When a Zr atom (bonded to 6 O at 2.05 to 2.38 Å; 2.1 Å from the defect's centre; 4.9 Å into the amorphous Hf0.5Zr0.5O2 from the other interface) at an O vacancy (charge -2; 5.6 Å into the amorphous Hf0.5Zr0.5O2 from the interface) in a stack of amorphous Hf0.5Zr0.5O2 on amorphous SiO2 is calculated with r2SCAN ΔSCF on HSE06 geometries (remark: atoms' shifts narrowly missed their lab check; one small model of the interface; includes a wider rearrangement of the stack), the Zr 3d core-level shift relative to the same atom in the defect-free structure is -1.94 eV.
When the carbon–chlorine complex (C_{O}–Cl_{O}) in baddeleyite (zirconium dioxide) (charge +3, on the O site with 3 Zr at 2.05 to 2.16 Å, atom: Zr with 5 O at 2.04 to 2.21 Å, 1 Cl at 2.45 Å and 1 C at 2.52 Å, 2.2 Å from the defect) is calculated with HSE06 ΔSCF on r2SCAN geometries (remark: such values missed their lab check, which had only other elements), the binding-energy shift of the Zr 3d photoemission peak from its position in the defect-free material is 0.18 eV.
When the magnesium–zirconium complex (Mg_{Hf}–Zr_{Hf}) in monoclinic hafnia (charge -2, atom: Zr with 7 O at 1.99 to 2.32 Å, part of the defect) is calculated with HSE06 ΔSCF on r2SCAN geometries (remark: such values missed their lab check, which had only other elements), the Zr 3d core-level binding energy shift relative to substitutional Zr on the Hf site in charge state 0 is -0.52 eV.